ordered AgIn₀.₅Ga₀.₅TeSe [C2], temp. 300 K by r²SCAN+rVV10 → force from third-order IFCs as % of that from second-order IFCs at classical thermal displacements 23, percent 4-phonon contribution to τ⁻¹ of heat-carrying phonons 33, off-diagonal contribution to lattice thermal conductivity in percent 19
TeSe2 [P21], electrons by HSE06+SOC → maximum PF/τ at 300 K 12 ×10¹⁰ W/(m K² s), maximum PF/τ at 600 K 30 ×10¹⁰ W/(m K² s), maximum PF/τ at 900 K 44 ×10¹⁰ W/(m K² s)